Task: estimate the GGA-PBEsol result for Mo2 Nb1 W2 in Fmmm.
Answer: lattice parameter along the a axis 3.161 Å, cell parameter along the b axis 4.475 Å, cell length c 22.43 Å, density ρ 13.65 g/cm³, average distance from each atom to its closest neighbor 2.713 Å and min. internuclear distance 2.702 Å

Q: What does r²SCAN give for Ca3Ag3AsP2 in P3?
A: The lattice parameter along the a axis is 7.095 Å and the cell length c is 4.219 Å.

Q: What does vdW-DF-C09 give for the (110) surface of Sc3In2N5 in I4/mmm (9.1 Å film) (remark: doubtful: it includes the strain energy of another functional's geometry)?
A: The γ_surf is 1.34 J/m^2.

Q: What does GGA-PBEsol give for the (11-20) surface of Cu2SeBr in R3m (5.8 Å film)?
A: The work function Φ is 5.67 eV.

Q: What does GGA-PBE give for the (10-10) surface of hexagonal LiZnSb in P63mc (7.7 Å film)?
A: The EA is 3.77 eV.

Task: estimate the DFT-LDA result for a sheet of CdCl2-type CoCl2 in R-3m (1 layer).
Answer: maximum site-projected spin moment 2.407 μB

Task: estimate the GGA-PBEsol result for the (100) surface of As3 Ga1 In2 in Imm2 (8.4 Å slab).
Answer: average distance from each atom to its closest neighbor 2.507 Å, slab thickness between the outermost nuclei 6.894 Å and min. internuclear distance 2.430 Å

Q: What does MACE-MPA-0 (machine-learned potential) give for neutral V_N (next to 2 Al, 1 In and 3 Sc) in Al1 In2 N6 Sc3 in Cm (36-atom cell, μi = μi(pure element))?
A: The E_form is 2.42 eV.

Q: What does MS2 give for the (110) surface of rock-salt lead monotelluride (11.6 Å slab)?
A: The EA is 4.32 eV.
In the lab, PbTe (Fm-3m) shows an electron affinity of 4.6 eV.

Q: What does GGA-PBEsol give for the (110) surface of MnFe2Ni3 in Pmmm (6.1 Å film)?
A: The electronic density of states near the Fermi level (within about 0.2 eV) is 0.996 states/eV per atom, the spin polarization near EF is -34.64 % and the maximum site-projected spin moment is 3.527 μB.

Task: estimate the DFT-LDA result for SrAl2Si2 in P-3m1.
Answer: electronic density of states near the Fermi level (within about 0.4 eV) 0.157 states/eV per atom

Q: What does HSE give for P substituting for Te in a sheet of PtTe2 (7.14% P) (remark: doubtful)?
A: The EA is 4.43 eV.

Task: estimate the AM05 result for a neutral Ga-on-Al antisite in CuAu-ordered GaAlN2 in P-4m2 (32-atom cell, from the pure elements) (remark: doubtful: it includes the strain energy of another functional's geometry).
Answer: E_form 1.65 eV

Q: What does GGA-PBE give for Ag3 S2 Ta1 Te2 in Cmm2?
A: The directionally averaged hole effective mass (harmonic mean) is 0.540 mₑ.

Q: What does GGA-PBEsol give for ordered Zr₀.₅Ti₀.₅Ta₆ in R-3?
A: The density ρ is 15.36 g/cm³, the average distance from each atom to its closest neighbor is 2.820 Å, the lattice parameter along the a axis is 12.33 Å, the cell length c is 5.687 Å, the average distance between Ti and its 8 nearest neighbours is 2.858 Å and the average distance between Zr and its 8 nearest neighbours is 2.882 Å.

Task: estimate the r²SCAN result for the (10-10) surface of Bi2 Nb3 Ti3 in R32 (10.8 Å slab) (remark: doubtful: it includes the strain energy of another functional's geometry).
Answer: γ_surf 1.50 J/m^2

Q: What does GGA-PBE give for a neutral As vacancy (next to 4 In) in InGaAs2 in P3m1 (32-atom cell) (remark: doubtful)?
A: The total spin moment per cell is 0.219 μB and the maximum site-projected spin moment is 0.014 μB.

Task: estimate the PET-OMat-S (machine-learned potential) result for Cl_C in C2 Ta1 Ti1 in R-3m (1 out of 14).
Answer: substitution energy 1.96 eV

Q: What does MACE-MPA-0+D3(BJ) (machine-learned potential) give for Cd1 Mg2 O4 Zn1 in P3m1?
A: The lowest ω_opt(Γ) (< 0 if imaginary) is 48.12 cm-1.

Q: What does PBE+D3 give for In2AlGaZn2O8 in R3m?
A: The directionally averaged hole effective mass (harmonic mean) is 1.616 mₑ.

Q: What does GGA-PBE give for the (100) surface of Ga3As2Sb in I-4m2 (8.4 Å film)?
A: The γ_surf is 0.50 J/m^2.

Q: What does r²SCAN give for N2 Na3 O6 P1 in Imm2 (remark: doubtful: it includes the strain energy of another functional's geometry)?
A: The ΔE_mix vs. Imm2 NaNO₂ and Imm2 NaPO₂ is 6.193 meV atom⁻¹.

Task: estimate the PET-OMAD-S (machine-learned potential) result for C1 Hf2 N3 Zr2 in I4/mmm.
Answer: V/N 11.8 Å³/atom

Task: estimate the GGA-PBE result for neutral V_Hf in C4 Hf1 Ta3 in R-3m (32-atom cell, μi = μi(pure element)).
Answer: E_form 5.91 eV

Q: What does r²SCAN give for a free-standing 2D crystal of Mo2 S1 Se2 Te1 (remark: doubtful: it includes the strain energy of another functional's geometry)?
A: The formation enthalpy is -0.58 eV per atom.

Q: What does GGA-PBEsol give for the (110) surface of TaNb in Pm-3m (7.0 Å film)?
A: The work function Φ is 4.77 eV.

Task: estimate the DFT-LDA result for the (11-20) surface of Al1 Cu1 in R-3m (8.3 Å slab).
Answer: work function Φ 4.47 eV

Q: What does GGA-PBE give for the (010) surface of Ta2AsP in Imm2 (8.5 Å film)?
A: The calculated band gap is 0.00 eV.

Q: What does GGA-PBEsol give for Ti_Ta in Co2 Ir1 Ta1 in P4/mmm (doped with 12.5% titanium)?
A: The lattice parameter along the a axis is 3.708 Å, the cell length c is 3.661 Å, the average nearest-neighbor distance at the 12-coordinate dopant site is 2.598 Å and the change in cell volume per atom is -0.572 %.

Task: estimate the PBE+D4 result for neutral V_Mg in Mg1 S2 Se1 Zn2 in P3m1 (24 atoms per supercell).
Answer: total spin moment per cell 0.000 μB and maximum site-projected spin moment 0.000 μB

Task: estimate the RPBE result for a (111) slab of Ga1 Ni3 (approx. thickness 8 Å, Si instead of the outermost Ga).
Answer: work function Φ 4.43 eV

Task: estimate the GGA-PBE result for neutral V_W (site 2 of 2) in ordered W₀.₇₅Mo₀.₂₅Si₂ in Pmmm (24 atoms per supercell).
Answer: average nearest-neighbor outward relaxation at the defect site -0.058 Å and maximum atomic displacement in the host lattice 0.072 Å